{"compound": "CH3C(CH2)NH2(ads) → CH2C(CH2)NH2(ads) + H(ads) on NiSi(010) (Ni/Si termination, b < a < c)", "method": "optB88-vdW//rev-vdW-DF2", "remark": "not checked against measurements", "ΔrE for separately adsorbed species [eV]": 0.24}
{"compound": "decomposition of surface-bound CCHCHCHCO to surface-bound CCHCHCHC and oxygen adatom on Ir(100)", "method": "r2SCAN+rVV10//rev-vdW-DF2", "remark": "not checked against measurements", "ΔrE for separately adsorbed species [eV]": -0.24}
{"compound": "CH2C(CH)O(a) → CH2C(C)O(a) + H(a) on RuAl(110)-Al/Ru", "method": "r2SCAN+rVV10//rev-vdW-DF2", "remark": "not checked against measurements; the slab's lower magnetic state isn't used", "ΔrE for separately adsorbed species [eV]": -0.09}
{"compound": "TiO2 termination of the clean tetragonal SrTiO3(001) surface", "system": "etch step *TiF3 + HF(g) → *TiF3-F + H (on 1 O), where F is shared with Ti, Sr and Sr (HF splitting its H-F bond; once the site has reacted with 3 HF), 1.21 nm² cell", "method": "HSE06-D3(BJ)//r2SCAN+rVV10", "remark": "not checked against measurements; other bonds change too; the product isn't quite the equation's", "energy of the product relative to the separated reactants [eV]": -1.51}